First-principles data

La₂Sn₃Bi₃ (space group Pmmm, orthorhombic) by r2SCAN+rVV10 => per-atom electron population of the occupied Sn(5p) states 2.4, normalized first moment of the occupied Sn 5p projected density of states about EF -2.61 eV, per-atom electron population of the occupied Bi(6s) states 1.7, normalized first moment of the occupied Bi 6s projected density of states about EF -10.94 eV, per-atom electron population of the occupied Bi(6p) states 3.1, normalized first moment of the occupied Bi 6p projected density of states about EF -2.69 eV